Calculated properties

[r²SCAN+rVV10] Fm-3m NbN(100) on R3m BaTiO3(11-20): shortest distance across = 2.00 Å, interface dipole = -0.560 eV
[r²SCAN+rVV10] cubic gallium arsenide (110) with a rhombohedral trinickel diselenide (101̄1) overlayer: shortest distance across = 2.32 Å, interface dipole = 0.307 eV
[r²SCAN+rVV10] Cmcm ZrGe2(010) on I41/a SrWO4(001): shortest distance across = 2.08 Å, interface dipole = 0.119 eV
[r²SCAN+rVV10] Fm-3m Ag(111) on P63/mmc Sc2O2S(0001): shortest distance across = 2.47 Å, interface dipole = 0.718 eV
[r²SCAN+rVV10] P63/mmc Zr(0001) on P42/mnm GeO2(110): shortest distance across = 2.20 Å, interface dipole = -1.12 eV
[r²SCAN+rVV10] orthorhombic disilicon dinitride oxide (110) with an orthorhombic dimolybdenum carbide (010) overlayer: shortest distance across = 1.85 Å, interface dipole = -0.0366 eV
[r²SCAN+rVV10] P6/mmm YCu5(10-10) on P63mc CdS(10-10): shortest distance across = 2.24 Å, interface dipole = -0.901 eV
[r²SCAN+rVV10] Pm-3n V3Sb(100) on Pna21 BeSiN2(010): shortest distance across = 1.91 Å, interface dipole = -0.829 eV
[r²SCAN+rVV10] cubic silicon(111) with a trigonal CaCd₂P₂(0001) overlayer: shortest distance across = 2.32 Å
[r²SCAN+rVV10] cubic cesium lead fluoride (100) with a tetragonal FeNi(001) overlayer: shortest distance across = 2.11 Å, interface dipole = 1.46 eV
[r²SCAN+rVV10] Fm-3m Ag(111) on C2/m HgCdO2(11-1): shortest distance across = 2.32 Å, interface dipole = 0.122 eV
[r²SCAN+rVV10] rhombohedral aluminum carbide (0001) with a tetragonal Nb₂₁S₈(100) overlayer: shortest distance across = 2.22 Å, interface dipole = 0.647 eV
[r²SCAN+rVV10] Fd-3m LuIr2(110) on Fm-3m Na2S(110), fit 2: shortest distance across = 2.35 Å, interface dipole = 1.99 eV
[r²SCAN+rVV10] tetragonal Ca₂ZnN₂(001) with an α-Al(100) overlayer: shortest distance across = 1.86 Å, interface dipole = 2.71 eV
[r²SCAN+rVV10] Fm-3m Ag(100) on P4/nmm SnO(001): shortest distance across = 2.72 Å, interface dipole = 0.387 eV
[r²SCAN+rVV10] λ-NdBO₃(101) with a fcc nickel(100) overlayer: shortest distance across = 1.98 Å, interface dipole = 1.93 eV
[r²SCAN+rVV10] zircon-type hafnium silicate (100) with a trigonal hafnium ditelluride (0001) overlayer: shortest distance across = 3.21 Å, interface dipole = -0.0511 eV
[r²SCAN+rVV10] trigonal palladium thiophosphate (0001) with a hexagonal tungsten carbide (112̄0) overlayer: shortest distance across = 1.74 Å, interface dipole = -0.892 eV
[r²SCAN+rVV10] cubic gallium arsenide (110) with a hexagonal PtSn(101̄0) overlayer: shortest distance across = 2.52 Å, interface dipole = -0.540 eV
[r²SCAN+rVV10] tetragonal barium peroxide (001) with a trigonal tantalum hemicarbide (0001) overlayer: shortest distance across = 2.10 Å, interface dipole = 0.346 eV
[r²SCAN+rVV10] zircon-type hafnium silicate (100) with a tetragonal hafnium dihydride (101) overlayer: shortest distance across = 2.12 Å, interface dipole = -0.167 eV
[r²SCAN+rVV10] tetragonal zirconia(001) with an orthorhombic IrGe(001) overlayer: shortest distance across = 1.88 Å, interface dipole = 0.129 eV
[r²SCAN+rVV10] hexagonal silicon nitride (101̄0) with a bcc niobium(100) overlayer, coincidence cell 3: shortest distance across = 2.08 Å, interface dipole = -1.55 eV
[r²SCAN+rVV10] α-Bi₂Ti₄O₁₁(100) with an α-Ta(100) overlayer: shortest distance across = 1.93 Å, interface dipole = -0.0201 eV
[r²SCAN+rVV10] Fm-3m Al(100) on Fm-3m MnSe(100): shortest distance across = 2.68 Å, interface dipole = 0.597 eV
[r²SCAN+rVV10] triclinic In₄Sn₃O₁₂(011̄) with an orthorhombic scandium monosilicide (111) overlayer: shortest distance across = 1.75 Å, interface dipole = -0.421 eV
[r²SCAN+rVV10] cubic silicon(100) with a cubic titanium nitride (100) overlayer, coincidence cell 4: shortest distance across = 2.53 Å, interface dipole = -2.27 eV
[r²SCAN+rVV10] monoclinic V₂Se₉(110) with a hexagonal tungsten carbide (101̄0) overlayer: shortest distance across = 1.92 Å, interface dipole = 0.301 eV
[r²SCAN+rVV10] cubic silicon(111) with an orthorhombic SrGa₂Te₄(010) overlayer: shortest distance across = 2.66 Å
[r²SCAN+rVV10] trigonal Mg₄Ta₂O₉(0001) with a rhombohedral Pt₃Te₄(0001) overlayer: shortest distance across = 3.02 Å, interface dipole = 0.0848 eV
[r²SCAN+rVV10] orthorhombic silicon diselenide (110) with a cubic LaZn(110) overlayer, coincidence cell 2: shortest distance across = 2.54 Å, interface dipole = -1.08 eV
[r²SCAN+rVV10] Fm-3m Ag(110) on Ama2 Sr2SnS4(010): shortest distance across = 2.53 Å, interface dipole = 1.03 eV